2-atom Au cluster on TiN(111) terminated by a complete O layer at the positions of the next N layer, lowest total energy among the structures sampled, no cluster-surface reaction; PBEsol (remark: the same calculation in r2SCAN+rVV10 missed its lab check; an idealized termination); energy per atom above the bulk-metal reference 2.02 eV; binding energy per atom relative to free atoms (positive = bound) 1.71 eV
Co_5 on clean Si(100)-p(2×2) with buckled dimers, lowest total energy among the structures sampled, no cluster-surface reaction; r2SCAN+rVV10 (remark: this method missed its lab check; an atom lies within the surface; rests on an intact structure that is metastable against reacting with the surface; its magnetic state differs between methods; the reference is hcp Co, though this method puts fcc lower); energy per atom above the bulk-metal reference 0.69 eV
Fe6 cluster adsorbed on the clean (1̄11) surface of monoclinic HfO₂, lowest total energy among the structures sampled, no cluster-surface reaction; r2SCAN+rVV10 (remark: this method missed its lab check); energy per atom above the bulk-metal reference 1.64 eV; binding energy per atom relative to free atoms (positive = bound) 3.24 eV; fragmentation energy into adsorbed clusters of 4 and 2 atoms 2.27 eV; fragmentation energy into adsorbed clusters of 3 and 3 atoms 2.28 eV
5-atom Co nucleus on Co(0001) (homoepitaxy), lowest total energy among the structures sampled, no cluster-surface reaction; r2SCAN+rVV10 (remark: this method missed its lab check; the reference is hcp Co, though this method puts fcc lower); energy per atom above the bulk-metal reference 0.62 eV
Ni5 cluster on freestanding monolayer MoS₂ with one in 16 top S atoms missing, lowest total energy among the structures sampled, no cluster-surface reaction; rev-vdW-DF2 (remark: the same calculation in r2SCAN+rVV10 missed its lab check; rests on an intact structure that is metastable against reacting with the surface); energy per atom above the bulk-metal reference 1.08 eV
adsorbed Mo cluster of 4 atoms on alpha-cristobalite SiO₂ (101) having 4.9 Si-CH₃ terminations per nm², lowest total energy among the structures sampled, no cluster-surface reaction; PBEsol (remark: the same calculation in r2SCAN+rVV10 missed its lab check; a cluster changed between flat and heaped in this method); energy per atom above the bulk-metal reference 3.73 eV; binding energy per atom relative to free atoms (positive = bound) 3.39 eV
Cu_4 cluster on H-terminated Si₀.₅Ge₀.₅(100)-(2×1) (one H per dimer atom), lowest total energy among the structures sampled, no cluster-surface reaction; r2SCAN+rVV10 (remark: this method missed its lab check; rests on an intact structure that is metastable against reacting with the surface; the flat form isn't level); energy per atom above the bulk-metal reference 1.40 eV; binding energy per atom relative to free atoms (positive = bound) 2.74 eV; fragmentation energy into adsorbed clusters of 2 and 2 atoms 0.79 eV
Ta_6 cluster supported on a WSe₂ monolayer, lowest total energy among the structures sampled, no cluster-surface reaction; r2SCAN+rVV10 (remark: this method missed its lab check); energy per atom above the bulk-metal reference 2.94 eV; binding energy per atom relative to free atoms (positive = bound) 5.37 eV; fragmentation energy into adsorbed clusters of 3 and 3 atoms 6.80 eV